| Formula | Case | Theory | Remark | Result |
|---|---|---|---|---|
| hydroxylated (-111) surface of monoclinic HfO2 with 2.3 terminal and 2.3 bridging OH groups per nm² | surface Hf atom (bonded to 6 O, and to Br of the adsorbate; 1.7 Å below the adsorbate-free surface's top heavy atom; one of 2 alike) beside the adsorbed product of the step O-H* + HfBr4 → O-HfBr3* + HBr, coverage = 0.76/nm2 | HSE06 ΔSCF on r2SCAN+rVV10 geometries | its lab check passed, but had no case like this; the product may have lower forms; less sure for a transition metal in a compound | ΔBE(Hf 4f7/2) vs. the substrate peak 0.11 eV |
| Si0.5Ge0.5(100)-(2×1):H with one H per dimer atom | Hf atom (in C9H24HfN3; bonded to 3 N, and to Si of the surface) of the adsorbed product of the step Si-H* + Hf(NEtMe)4 → Si-Hf(NEtMe)3* + HNEtMe, coverage = 0.82/nm2 | HSE06 ΔSCF on r2SCAN+rVV10 geometries | not checked against measurements; one random arrangement of the alloy; the product may have lower forms; less sure for a transition metal in a compound | Hf 4f7/2 XPS chemical shift vs. Hf bonded to 4 N in TEMAHf vapor -0.17 eV |
| H-terminated Si(100)-(2×1) (one H per dimer atom) | Hf atom (in C3H9HfO3; bonded to 3 O, and to Si of the surface) of the adsorbed product of the step Si-H* + Hf(OMe)4 → Si-Hf(OMe)3* + MeOH, coverage = 0.85/nm2 | r2SCAN ΔSCF on r2SCAN+rVV10 geometries | not checked against measurements; the product may have lower forms; less sure, as electrons probably drifted into a level that the hole pulls down; less sure for a transition metal in a compound | core-level Hf 4f7/2 binding-energy shift (relative to Hf bonded to 4 O in gaseous Hf(OMe)4) -0.68 eV; final-state (screening) part of the Hf 4f7/2 shift (relative to Hf bonded to 4 O in gaseous Hf(OMe)4) -1.82 eV |
| Ru(0001), with a quarter layer of O in hcp hollows (2×2) | Hf atom (in C11H13Hf; bonded to 11 C, and to O of the surface) of reacted HfCp2Me2 (split into C11H13Hf (on O) and CH3 (on Ru)), coverage 0.99 per nm² | PBEsol ΔSCF on r2SCAN+rVV10 geometries | not checked against measurements; other products may be lower; less sure for a transition metal in a compound | core-level Hf 4f7/2 binding-energy shift (relative to Hf bonded to 12 C in gaseous HfCp2Me2, after adding the adsorbate-free surface's work function) -0.09 eV |